First-principles data

When the gas-phase oxidative addition MoHCp(CO)2 + N2H4 → MoH(NH2)2Cp(CO)2 is calculated with PBE0-D3(BJ)//ωB97X-D3(BJ) (remark: the same calculation in ωB97M-V missed its lab check on transition metals' reaction enthalpies), the 298 K reaction enthalpy is -139.3 kJ mol⁻¹.

We ran transition-state theory with Eckart tunneling on CCSD(T)//ωB97X-D3(BJ) on the gas-phase formation of Mo(OOH)F4 and HF from MoF5 and H2O2 by protonolysis (remark: the same calculation in ωB97M-V missed its lab check on rates; its basis overbinds saddles with such heavy atoms, so the barrier is probably too low) and found that its log10 of the high-pressure-limit rate constant (cm³ molecule⁻¹ s⁻¹) at 100 °C is -14.3, its log10 of the high-pressure-limit rate constant (cm³ molecule⁻¹ s⁻¹) at 200 °C is -14.3, its log10 of the high-pressure-limit rate constant (cm³ molecule⁻¹ s⁻¹) at 300 °C is -14.3 and its log10 of the high-pressure-limit rate constant (cm³ molecule⁻¹ s⁻¹) at 400 °C is -14.3.

When vanadium incorporated on the B sublattice in cubic boron nitride (total magnetization (μB): 2 for q = 0, 3 for q = -1) is calculated with DD-r2SCAN (remark: from an extrapolated curve; such barriers missed their lab check, and real ones can be far lower), the classical electron capture barrier at charge 0 from the configuration coordinate diagram is 0.04 eV.

We ran r2SCAN on r2SCAN+rVV10 geometries on a surface W atom (bonded to H and 10 W; level with the adsorbate-free surface's top heavy atom) beside intact adsorbed ZnEt2 on pristine tungsten (110) substrate (areal coverage of 0.88 per square nanometer) (remark: at best metastable, as a reacted form is lower) and found that its Bader atomic charge q(W) in the electronic ground state is 0.03 e and its Bader charge of W with the core hole (hole charge included) is -0.54 e.

We ran DFT-r2SCAN on an O atom (bonded to 1 In, 1 Ga and 1 Zn; 2.67 Å from the defect) at interstitial H (charge +1; as a hydroxyl; nearest metals Ga at 2.6 Å, In at 2.7 Å, In at 2.7 Å, Ga at 3.0 Å and Zn at 3.4 Å) in amorphous InGaZnO4 (remark: not checked against measurements; a learned potential made the glass; includes a lasting rearrangement of the glass; without the cell's charged background, about 0.2 eV higher per unit of positive charge; with the core hole its sign may differ) and found that its initial-state O 1s core-level shift (CLS) from the mean O binding energy in the defect-free film is -0.14 eV and its defect-induced initial-state shift in the O 1s binding energy of the same atom is -0.07 eV.

When Ru(chd) adsorbed on Ru(10-15) precovered with 11.8 O per nm² (1.35 nm² cell, chd: 1,3-cyclohexadiene) is calculated with rev-vdW-DF2 (remark: this method missed its lab check on clean surfaces; the layer rearranges into a higher form than its reference, and a lower one may exist; the search may have missed a lower arrangement of the layer), the formation energy (reference species: Ru(s), CH4(g), H2(g)) is 5.33 eV.

We ran DFT-HSE06 on S on Si's site near the interface of pseudomorphic Si0.75Ge0.25 on Si(001) (d = 2.1 Å from interface 1 into Si0.75Ge0.25, NN: 4 Si) (remark: one site in one model; this method missed its lab check) and found that its Fermi energy relative to the Si VBM at which charge states +1 and 0 are equally stable is 0.95 eV and its depth of the (+1/0) transition level below the Si conduction band edge is 0.18 eV.

When layered hexagonal phase of AlN containing gallium at 12.5% and lanthanum at 12.5% of the cation sites, constrained to stay flat (zero stress, one Al36Ga6La6N48 special quasirandom structure (SQS)) is calculated with r2SCAN+rVV10 (remark: not checked against measurements), the relative energy with respect to the wurtzite phase is 309.3 meV per formula unit.